First-principles data

- GaAlIn2As2Sb2 (Pm), +3% biaxial strain in the (001) plane, other dimensions held: r2SCAN mean distance to the nearest neighbour 2.624 Å, shortest distance from In to its first shell of neighbours 2.707 Å, longest distance from In to its first shell of neighbours 2.845 Å
- Al4PAs2Sb (R3m): LDA formation energy -0.37 eV/atom
- AgRh2Ge (P4/mmm): PBEsol (remark: without LO-TO splitting) highest zone-center phonon frequency 272 cm-1
- ZnNi2Ge (P4/mmm): rVV10 calculated band gap 0.00 eV
- GaNi2Pd (P4/mmm), -1.6% biaxial strain in the (110) plane: PBEsol (remark: without LO-TO splitting) highest zone-center phonon frequency 279 cm-1
- InScY2N4 (P4/mmm): vdW-DF3-opt1 shear modulus (Hill average) 120.3 GPa, Young's modulus (Hill average) 293.8 GPa, elastic constant C11 329.2 GPa, elastic constant C12 98.50 GPa, elastic constant C13 95.34 GPa, elastic constant C33 341.2 GPa
- hexagonal magnesium diboride, +1.5% uniaxial strain along [11-20]: PBEsol density of states within about 0.2 eV of the Fermi level 0.235 states/eV per atom, mean Fermi velocity 8.384 10⁵ m/s, energy relative to the unstrained cell 2.876 meV/atom, uniaxial stress, positive in tension 6.194 GPa
- ZrGa2Ge (I4/mmm): r2SCAN calculated band gap 0.00 eV
- SnHfO (P3m1): r2SCAN volume 21.1 Å³/atom
- PbCs2F6 (P-3m1), at 3 GPa: LDA volume 16.7 Å³/atom
- Mg3HgSe3Te (P3m1), +1.2% biaxial strain in the (11-20) plane: r2SCAN calculated band gap 0.86 eV
- Ti2W3 (R-3m): TPSS density of states within about 0.2 eV of the Fermi level 1.141 states/eV per atom
- Cu4AuHf (F-43m): MS-B86bl density of states within about 0.2 eV of the Fermi level 0.511 states/eV per atom
- Bi4SnSe7 (P-3m1): HISS+SOC calculated smallest direct gap 0.164 eV
- SnAu (P21/m): r²SCAN+rVV10 formation energy -0.11 eV/atom; vs experiment: SnAu (hexagonal, P63/mmc): formation enthalpy = -30.5 kJ/mol (298 K)
- Zn3SSe2 (I-4m2), +2.4% biaxial strain in the (001) plane: PBEsol+D3 calculated smallest direct gap 1.435 eV
- CsBrCl2 (R-3m): evGW0@r²SCAN calculated band gap 5.63 eV
- gamma-TiAl (P4/mmm): r2SCAN density of states within about 0.2 eV of the Fermi level 0.790 states/eV per atom, mean Fermi velocity 4.109 10⁵ m/s, Drude plasma energy (mean over directions) 4.987 eV, Drude plasma energy (in the basal plane) 5.187 eV, Drude plasma energy (along c) 4.563 eV, resistivity times mean free path, ρλ (mean over directions) 9.178 10⁻¹⁶ Ω m²
- ZrNi2Ge2 (I4/mmm): SOGGA resistivity times mean free path, ρλ (along c) 7.964 10⁻¹⁶ Ω m²
- In2GaTe3 (P-3m1), +2% biaxial strain in the (0001) plane, other dimensions held: r2SCAN mean in-plane stress, positive in tension 1.780 GPa
- LaYInAl (F-43m): HSE06 density of states within about 0.2 eV of the Fermi level 0.344 states/eV per atom, mean Fermi velocity 5.642 10⁵ m/s
- In3Ir2Sc3 (P-62m): PBEsol bulk modulus 112 GPa
- NaBaAgPbSe4 (I-4): HISS volume 29.7 Å³/atom
- PtNbSi (P4/nmm): r2SCAN formation energy -0.69 eV/atom
- chalcostibite copper antimony disulphide, -2.4% uniaxial strain along [010]: PBEsol energy relative to the unstrained cell 3.167 meV/atom, uniaxial stress, positive in tension -2.130 GPa
- ThSeF2 (Pmmn): PBEsol volume 16.9 Å³/atom
- InYGe2O7 (C2), +2% biaxial strain in the (001) plane, other dimensions held: PBEsol calculated smallest direct gap 2.627 eV
- Hf5S (C2/m): PBEsol lowest optical phonon at the zone centre (negative if imaginary) -139.6 cm⁻¹
- BiMgCaBr (R-3m): HSE06+D3 density 4.738 g/cm³, mean distance to the nearest neighbour 2.920 Å, lattice constant a 4.627 Å, lattice constant c 40.07 Å, mean distance from the Br site to its 3 nearest neighbours 2.978 Å
- Fe2Ni3 (I4/mmm): PBEsol net magnetic moment 1.39 μB/atom; vs experiment: Fe0.4Ni0.6 (alloy, Fm-3m): saturation moment per atom = 1.45 μB
- Ti2GeC (R3m): LDA density of states within about 0.2 eV of the Fermi level 0.458 states/eV per atom, mean Fermi velocity 4.269 10⁵ m/s
- Zn2Fe (Cmcm): r2SCAN lowest optical phonon at the zone centre (negative if imaginary) 54.68 cm⁻¹